monoclinic Na2Nb3Cl9 in C2/m, monoclinic; DFT (r2SCAN); field gradient Vzz (Na): -0.58 ×10²¹ V/m²; field gradient's asymmetry (Na): 0.70; quadrupole coupling size (Na): 1.45 MHz; highest NQR line (Na): 0.783 MHz
monoclinic AlNbO4; DFT (r2SCAN); field gradient Vzz (Al): -0.48 ×10²¹ V/m²; field gradient's asymmetry (Al): 0.14; quadrupole coupling size (Al): 1.71 MHz; highest NQR line (Al): 0.512 MHz; field gradient Vzz (Nb): 1.89 ×10²¹ V/m²; field gradient's asymmetry (Nb): 0.73
La4GaSb in C2/c; DFT (r2SCAN); field gradient Vzz (Ga): 7.55 ×10²¹ V/m²; field gradient's asymmetry (Ga): 0.18; quadrupole coupling size (Ga): 31.2 MHz; highest NQR line (Ga): 15.7 MHz; field gradient Vzz (Sb): 6.62 ×10²¹ V/m²; field gradient's asymmetry (Sb): 0.02
monoclinic Cu6Zn2Sn in C2/m, monoclinic; DFT (r2SCAN); field gradient Vzz (Zn): 1.59 ×10²¹ V/m²; field gradient's asymmetry (Zn): 0.32; quadrupole coupling size (Zn): 4.70 MHz; highest NQR line (Zn): 1.38 MHz; field gradient Vzz (Sn): -7.35 ×10²¹ V/m²; field gradient's asymmetry (Sn): 0.29